Computed values

We ran r²SCAN on r²SCAN+rVV10 geometries on the reaction Si-C + HF → Si-F + H-C of one molecule with one Si-C bond in hydrogenated amorphous silicon carbonitride (a-SiCN:H, 39 at.% H, Si₃₆N₂₂C₂₈H₅₄ cell) (attack at Si bearing 1 H, 1 N and 2 C, on one 1.89 Å bond picked for its low-lying product, the leaving C linked to 1 H and 3 Si at 90°, 110° and 146° to the bond) (remark: not checked against measurements; the glass is a bond-switching model) and found that its energy of the molecule beside the bond before it reacts (relative to the free gas and the empty glass) is -0.26 eV.
When the reaction Si-O + H2 → Si-H + H-O of one molecule with one Si-O bond in porous organosilicate glass (SiCOH) with two methyl groups to three Si (modelled as Si27C18O45H54) (at one 1.61 Å bond picked as typical, with the attacked Si bonded to 4 O, and the leaving O to 2 Si at an angle of 143° to the bond) is calculated with r²SCAN on r²SCAN+rVV10 geometries (remark: not checked against measurements; the glass is a bond-switching model), the energy of the molecule beside the bond before it reacts (relative to the free gas and the empty glass) is -0.02 eV.
We ran r²SCAN on r²SCAN+rVV10 geometries on the reaction Si-O + HCl → Si-Cl + H-O of one molecule with one Si-O bond in Si₂N₂O with an amorphous structure (one bond chosen for a low TS, 1.63 Å long, coordination 3 O + 1 N at the attacked Si and 2 Si at the leaving O, angle at that O 122°) (remark: not checked against measurements; a learned potential made the glass) and found that its energy of the molecule beside the bond before it reacts (relative to the free gas and the empty glass) is 0.31 eV.